Simulation summary

Calculations on gaseous SiHEt (name: ethylhydridosilicon) with ωB97M-V//ωB97X-D3(BJ) yield a Si 3p share of the orbital emptied by vertical ionization of 53 %, a Si 3s share of the orbital emptied by vertical ionization of 22 %, a C 2p share of the orbital emptied by vertical ionization of 11 %, a H 1s share of the orbital emptied by vertical ionization of 10 % and a root-mean-square radius of the orbital emptied by vertical ionization of 1.7 Å. Calculations on a C atom (bonded to H, C and N, and to Ti of the surface; one of 2 alike) of intact adsorbed pyridine on bare TiN(100) surface (coverage 0.86 per nm²) with r2SCAN ΔSCF on r2SCAN+rVV10 geometries (remark: not checked against measurements) yield a core-level C 1s binding-energy shift (relative to C bonded to H, N and C in gaseous pyridine, after adding the adsorbate-free surface's work function) of -3.55 eV, an initial-state part of the C 1s shift (relative to C bonded to H, N and C in gaseous pyridine, after adding the adsorbate-free surface's work function) of -0.84 eV and a final-state (screening) part of the C 1s shift (relative to C bonded to H, N and C in gaseous pyridine, after adding the adsorbate-free surface's work function) of -2.71 eV. With r2SCAN+rVV10, we obtain for monoclinic (P21/c) Hf0.5Zr0.5O2 with Y on 3.12% of the cation sites and Ta on 3.12% of the cation sites (stress-free, one quasi-random Hf15Zr15YTaO64 cell) a mean Bader charge of Y of 2.24 e, a mean Bader charge of Hf of 2.72 e, a mean Bader charge of Zr of 2.68 e, a mean Bader charge of Ta of 3.04 e and a mean Bader charge of O of -1.35 e. Calculations on the reaction IrO(MeCp)* → Ir(MeCp)* + O* on Ir(211) with RPBE//rev-vdW-DF2 (remark: this method puts whole depositions too far uphill) yield a reaction energy (each species adsorbed separately) of -1.17 eV. Calculations on monoclinic ZrO2 of space group P21/c doped with La at a 3.12% cation-site fraction and Cl at a 1.56% anion-site fraction (stress-free, one quasi-random Zr31LaO63Cl cell) with PBEsol (remark: not checked against measurements) yield a shortest edge of the pseudocubic cell of 5.154 Å, a middle edge of the pseudocubic cell of 5.259 Å and a longest edge of the pseudocubic cell of 5.287 Å. With HSE06+rVV10 on r2SCAN+rVV10 geometries, we obtain for one rhenium atom on free-standing graphene with a six-atom hole (one ring) whose 6 rim atoms are replaced by oxygen (remark: the same calculation in r2SCAN+rVV10 missed its lab check) an energy relative to an adatom on the pristine sheet (at the transition state for passing through) of 0.32 eV. Calculations on an F atom (in C2F3O2; bonded to C; one of 3 alike) of the adsorbed product of the step OH* + CF3COOH → O2CCF3* + H2O on α-cristobalite SiO2(101) with 4.9 single silanols per nm² (coverage 0.61 per nm²) with HSE06 ΔSCF on r2SCAN+rVV10 geometries (remark: its lab check passed, but had no case like this; the product may have lower forms) yield a core-level F 1s binding energy (from the vacuum level of the adsorbate-free surface, calibrated to one measured line) of 694.14 eV. With PBE0-D3(BJ)//ωB97X-D3(BJ), we obtain for the AlCl2⁺ + CF3 + 2e⁻ channel in electron ionization of gas-phase Al(CF3)Cl2 (remark: not checked against measurements) a thermochemical threshold energy at 0 K of 10.97 eV. Calculations on Cu_2/RuO2(110) (clean surface) (lowest form found, unreacted with the surface) with PBEsol (remark: the same calculation in r2SCAN+rVV10 missed its lab check; the slab's magnetism may be an artefact) yield a binding energy per atom against isolated adatoms (positive if bound) of 0.73 eV, an energy to detach one atom as an isolated adatom of 1.47 eV, an energy per atom relative to the bulk metal of 0.88 eV and a binding energy per atom against free atoms (positive if bound) of 3.20 eV. Calculations on Sb on Ga's site in InGaZnO4 (P2/m) (Ga and Zn ordered in rows, charge +2, atom: Ga with 4 O at 1.86 to 1.95 Å, 3.2 Å from the defect) with r2SCAN yield a Bader charge of Ga (ground state) of 1.91 e and a change in the Bader charge of Ga (from the perfect crystal) of -0.02 e. Calculations on the HfHCl2 + H channel of gas-phase HfH2Cl2 dissociation with r2SCAN-D4//ωB97X-D3(BJ) (remark: not checked against measurements) yield a bond dissociation energy at 0 K of 3.21 eV. Calculations on interstitial As in β-Ga2O3 (C2/m) with r2SCAN with HSE06 band edges (remark: a lower state may be missing; such peaks were too low in GaN) yield an emission peak if radiative (hole capture at charge +1) of 1.11 eV. With r2SCAN+rVV10, we obtain for MgCp2 adsorbed on bare anatase TiO2(101) (coverage 0.86 per nm², intact) (remark: partly dissociated, with a bond stretched by over 18%) a deformation energy of the surface of 0.62 eV, a deformation energy of the adsorbate of 1.60 eV, an interaction energy of the deformed adsorbate and surface of -3.47 eV and a nonlocal dispersion term of the adsorption energy of -0.61 eV. Calculations on the TiCl4* + AlH3* ⟶ AlH3Cl* + TiCl3* step at the Al-terminated γ-TiAl (110) slab with r2SCAN+rVV10//rev-vdW-DF2 (remark: this method puts whole depositions too far uphill; a bond is so stretched that an adsorbate may be little more than its pieces; the energy of spin polarization is rev-vdW-DF2's; the slab's lower magnetic state isn't used) yield a reaction energy (each species adsorbed separately) of -0.13 eV. Calculations on a C atom (bonded to 3 H and C; 2.5 Å above the adsorbate-free surface's top heavy atom; one of 2 alike) of intact adsorbed AlEt3 on Mo(110), with half a layer of O in threefold hollows (2×1) (coverage 0.89 per nm²) with r2SCAN ΔSCF on r2SCAN+rVV10 geometries (remark: not checked against measurements; at best metastable, as a reacted form is lower) yield a core-level C 1s binding-energy shift (relative to C bonded to 3 H and C in gaseous AlEt3, after adding the adsorbate-free surface's work function) of -1.03 eV, an initial-state part of the C 1s shift (relative to C bonded to 3 H and C in gaseous AlEt3, after adding the adsorbate-free surface's work function) of 0.92 eV and a final-state (screening) part of the C 1s shift (relative to C bonded to 3 H and C in gaseous AlEt3, after adding the adsorbate-free surface's work function) of -1.95 eV. Calculations on gaseous Ni(CO)2(thf) (name: dicarbonyl(tetrahydrofuran)nickel) with B2GP-PLYP-D3(BJ)//ωB97X-D3(BJ) (remark: not checked against measurements; the double hybrid and the other functionals disagree) yield a vertical ionization energy of 8.61 eV and an adiabatic ionization energy of 8.06 eV. Calculations on a trivalent silicon defect (neighbors: 2 Ge + 1 Si) near the interface of Si-lattice-matched strained Si0.75Ge0.25(001) with a HfO2-on-SiO2 dielectric (0.6 Å into the Si0.75Ge0.25 from interface 4, the lower (001) face of Si0.75Ge0.25 against SiO2, total charge 0, reaction: Si• + H2O → Si-OH + H) with HISS + transition-state theory with a kT/h prefactor (remark: one path at one site in one model; the released atom ends up bonded, not free; may include a change elsewhere in the stack; not checked against measurements) yield a log10 of the zero-point-corrected forward rate per second (at 125 °C) of -1.1, a log10 of the zero-point-corrected forward rate per second (at 400 °C) of 4.8, a log10 of the zero-point-corrected reverse rate per second (at 125 °C) of -4.3 and a log10 of the zero-point-corrected reverse rate per second (at 400 °C) of 2.9. Calculations on an In atom (bonded to 6 O; 3.82 Å from the defect) at an O vacancy holding two H (charge 0; as two H on metals; the missing O was bonded to 2 In, 1 Ga and 1 Zn; nearest metals In at 2.1 Å, In at 2.1 Å, Ga at 2.3 Å, Zn at 2.8 Å and Ga at 3.3 Å) in amorphous In-Ga-Zn-O (In:Ga:Zn = 3:1:2) with r2SCAN (remark: such values missed their lab check, which had only other elements; a learned potential made the glass; includes a lasting rearrangement of the glass) yield a quadrupole coupling C_Q of ¹¹⁵In of -281 MHz and a field-gradient asymmetry η of 0.77. With LAK, we obtain for cubic rhenium trioxide (Pm-3m, no. 221) (r2SCAN structure) a product ρλ of resistivity and mean free path (constant mean free path) of 12.9 ×10⁻¹⁶ Ω m². With B2GP-PLYP-D3(BJ)//ωB97X-D3(BJ), we obtain for gaseous Se(NMe2)2 (name: bis(dimethylamido)selenium) (remark: not checked against measurements) a vertical ionization energy of 7.93 eV and an adiabatic ionization energy of 7.19 eV. With r2SCAN+rVV10, we obtain for planar-constrained hexagonal h-AlN with 16.7% of the cations replaced by Ca and 8.33% by V (stress-free, one quasi-random Al36Ca8V4N48 cell) (remark: not checked against measurements) an energy relative to the wurtzite phase of 228.3 meV per formula unit. Calculations on an O atom (bonded to 1 In, 1 Ga and 1 Zn; 3.32 Å from the defect) at an O vacancy (charge +2; the missing O was bonded to 2 Ga and 1 Zn; nearest metals Ga at 2.1 Å, Zn at 2.4 Å, Zn at 3.1 Å, Ga at 3.2 Å and Zn at 3.5 Å) in amorphous In-Ga-Zn-O (In:Ga:Zn = 1:1:2) with HSE06 on r2SCAN geometries (remark: such values missed their lab check; a learned potential made the glass) yield a quadrupole coupling C_Q of ¹⁷O of 5.14 MHz. Calculations on a free-standing 0.59 nm thick (101) film of MoSi2 (molybdenum disilicide) (I4/mmm, no. 139) (6 atomic layers, both faces Si-terminated and cut 0.99 Å above the next Mo layer, with 7.4 O atoms/nm² adsorbed in an ordered layer on the top face, 300 K, current along [1-1-1]) with PBEsol on rescaled r2SCAN geometries (remark: not checked against measurements) yield a ballistic conductance per width of 3.32 G₀/nm, a ballistic conductance per cross-sectional area of 0.435 ×10¹⁵ S/m², a ratio to the bulk's ballistic conductance per area of 2.80, a ratio to the bulk's conductivity (at the same constant relaxation time) of 0.904 and a ratio to the clean film's ballistic conductance (along the same crystal direction) of 0.734. With scalar-relativistic Hartree-Fock, we obtain for a single gas-phase pair of neutral F and La atoms (lowest electronic state found, head-on collision, by centre-of-mass energy) (remark: not checked against measurements) a distance of closest approach (at 1 eV) of 1.527 Å, a distance of closest approach (at 3 eV) of 1.474 Å, a distance of closest approach (at 10 eV) of 1.341 Å, a distance of closest approach (at 30 eV) of 1.159 Å, a distance of closest approach (at 100 eV) of 0.937 Å and a distance of closest approach (at 300 eV) of 0.727 Å. Calculations on the gas-phase ion-pair formation e⁻ + Ta(NtBu)Br2 → TaBr2⁻ + NtBu⁺ (rearranged) + e⁻ with PBE0-D3(BJ)//ωB97X-D3(BJ) (remark: not checked against measurements; a ground state's spin is unsure) yield a thermochemical threshold energy at 0 K of 10.47 eV. With r2SCAN ΔSCF on r2SCAN+rVV10 geometries, we obtain for an N atom (bonded to 2 C and Si, and to Si of the surface; one of 2 alike) of intact adsorbed SiH(NMe2)3 on bare (100)-oriented silicon surface with asymmetric dimers in a primitive (2×2) pattern (coverage 0.85 per nm²) (remark: its lab check passed, but had no case like this; at best metastable, as a reacted form is lower) a core-level N 1s binding energy (from the vacuum level of the adsorbate-free surface, calibrated to one measured line) of 405.94 eV. Calculations on the gas-phase reaction Ru(EtCp)Et(CO)2 → RuEt(CO)2 + EtCp with r2SCAN-D4//PBE0-D3(BJ) (remark: not checked against measurements) yield a bond dissociation enthalpy at 298 K of 349.2 kJ/mol. Calculations on interstitial Br in Rh (rhodium metal) (Fm-3m, no. 225) (under 1 bar each of HBr and H2, if no compound forms) with RPBE on rescaled r2SCAN geometries (remark: not checked against measurements; the small cell strains the interstitial, raising its energy) yield a log10 of the solubility in Br atoms per host atom (100 °C) of -104.9, a log10 of the solubility in Br atoms per host atom (400 °C) of -60.7 and a log10 of the solubility in Br atoms per host atom (800 °C) of -40.2. Calculations on Nb5B6 (Cmmm, no. 65) (r2SCAN structure, axes a < c < b) with r2SCAN + SOC + Boltzmann transport with a constant mean free path (remark: the same calculation in r2SCAN missed its lab check) yield an ordinary weak-field Hall coefficient at 295 K (negative if electron-like) (field along a) of -5.19 ×10⁻¹⁰ m³/C, an ordinary weak-field Hall coefficient at 295 K (negative if electron-like) (field along b) of -2.58 ×10⁻¹⁰ m³/C, an ordinary weak-field Hall coefficient at 295 K (negative if electron-like) (field along c) of -0.964 ×10⁻¹⁰ m³/C and an ordinary weak-field Hall coefficient at 295 K (negative if electron-like) (averaged over directions) of -2.91 ×10⁻¹⁰ m³/C. Calculations on aqueous-phase Si–C scission by OH⁻ in the Si(OH)F2-CH2SiH3 cluster model of SiC or SiCO (3 further explicit waters, etchant at 1 mol/L, associative path) with ωB97M-V/SMD//B3LYP-D4 (remark: this method missed its lab check) yield an electronic energy of the reactant complex relative to the separated reactants of -100.4 kJ/mol, an electronic energy of the first transition state relative to the separated reactants (Si-O forms and 2 H transfers) of -42.5 kJ/mol, an electronic energy of the intermediate relative to the separated reactants (adduct) of -118.0 kJ/mol, an electronic energy of the second transition state relative to the separated reactants (Si-C breaks and H transfer) of 25.0 kJ/mol and an electronic energy of the product complex relative to the separated reactants of -176.4 kJ/mol. With ωB97X-D3(BJ), we obtain for gaseous NH⁻ (doublet, anion of: imidogen) a N-H distance of 1.041 Å. With RPBE, we obtain for the fcc Cu(111) / Si-terminated fluorite CoSi2(111) junction (listed from the bottom up, matched at 7:3 surface cells, strained by up to 1.4%, each crystal's close-packed rows turned from the last one's by 11°) (remark: the same calculation in r2SCAN missed its lab check; an idealized interface) a work of adhesion (between the lower Cu and the upper CoSi2) of 1.94 J/m².